Computed values

cubic Laves phase HfZn2, Cu(Zn) defect, 25% Cu doping by DFT (r2SCAN) => unit-cell edge length a 7.225 Å, avg. dopant–NN distance (6 neighbors) 2.543 Å, atomic volume change ΔΩ/Ω_0 -2.330 %
WS2 (tungsten(IV) sulfide), vanadium atom occupying a tungsten lattice site in a sheet, substituted fraction x = 1/12 by DFT (PBE) => unit-cell edge length a 3.188 Å, thickness excluding van der Waals radii 3.140 Å, avg. dopant–NN distance (6 neighbors) 2.370 Å, per-atom area change ΔA/A_0 0.078 %
Sn3ZnO4 [Pmm2, No. 25], F(O) defect (next to 2 Zn), substituted fraction x = 1/16 by PBE+D3(BJ) => unit-cell edge length a 3.881 Å, lattice parameter b 7.508 Å, unit-cell edge length c 4.625 Å, avg. dopant–NN distance (2 neighbors) 2.204 Å, atomic volume change ΔΩ/Ω_0 -3.253 %
Cd2ZnTe3 [Imm2, No. 44] by DFT (PBEsol) => unit-cell edge length a 4.478 Å, lattice parameter b 13.46 Å, unit-cell edge length c 6.367 Å, ρ_calc 5.823 g/cc, average nearest-neighbor distance 2.691 Å, shortest interatomic contact 2.627 Å
GeBi2Te4, P(Te) defect (next to 3 Bi) in a sheet, substituted fraction x = 1/16 by DFT (PBE) => unit-cell edge length a 4.297 Å, thickness excluding van der Waals radii 11.42 Å, avg. dopant–NN distance (3 neighbors) 2.729 Å, per-atom area change ΔA/A_0 -1.795 %
Pt3S2Se4 [P3m1, No. 156] by PBE+D3(BJ) => unit-cell edge length a 3.709 Å, unit-cell edge length c 14.26 Å
B2NP [R3m, No. 160] by DFT (LDA) => unit-cell edge length a 2.876 Å, unit-cell edge length c 14.34 Å
Ti4VCN4 [R3m] by DFT (PBE) => unit-cell edge length a 2.998 Å, unit-cell edge length c 36.70 Å
In3As2Sb [P3m1, No. 156], Sn(Sb) defect, substituted fraction x = 1/4 by DFT (r2SCAN) => unit-cell edge length a 4.402 Å, unit-cell edge length c 10.97 Å, avg. dopant–NN distance (4 neighbors) 2.783 Å, atomic volume change ΔΩ/Ω_0 -0.129 %
ordered GeS0.5Te0.5 [Pm, No. 6], with +0.8% equibiaxial strain parallel to (001) in the ordered crystal's frame by DFT (PBE) => unit-cell edge length a 4.384 Å, lattice parameter b 4.039 Å, unit-cell edge length c 5.998 Å
Mg2CdZn3O6 [P3m1, No. 156], F(O) defect (site 3 of 6), substituted fraction x = 1/18 by DFT (PBE) => unit-cell edge length a 3.358 Å, unit-cell edge length c 16.21 Å, avg. dopant–NN distance (4 neighbors) 2.227 Å, atomic volume change ΔΩ/Ω_0 1.444 %
WSTe [P-3m1], I substituting for Te, under -2.25% of biaxial strain in the (0001) plane (on the ordered crystal's own axes), 1 in 8 by PBE+D3(BJ) => unit-cell edge length a 3.246 Å, unit-cell edge length c 13.11 Å, atomic volume change ΔΩ/Ω_0 0.351 %
InGaAlSb3 [P3m1, No. 156] by DFT (PBE) => unit-cell edge length a 4.497 Å, unit-cell edge length c 11.04 Å
ordered Hf0.5Ti0.5O2 [C2/m, No. 12] by DFT (PBEsol) => unit-cell edge length a 10.76 Å, lattice parameter b 3.869 Å, unit-cell edge length c 7.725 Å, ρ_calc 6.430 g/cc, average nearest-neighbor distance 1.957 Å, lattice parameter β (conventional cell) 111.1 degrees; vs observed: Hf0.5Ti0.5O2 (Pbcn): density 7.21 g/cm³
CaHfO2F2 [R3m, No. 160] by DFT (PBEsol) => unit-cell edge length a 3.668 Å, unit-cell edge length c 18.54 Å, ρ_calc 6.655 g/cc, average nearest-neighbor distance 2.139 Å, shortest interatomic contact 1.940 Å
ordered Zr0.25Ti0.75Si [Pm, No. 6] by DFT (PBE) => unit-cell edge length a 5.100 Å, lattice parameter b 3.687 Å, unit-cell edge length c 6.674 Å, lattice parameter β (conventional cell) 90.61 degrees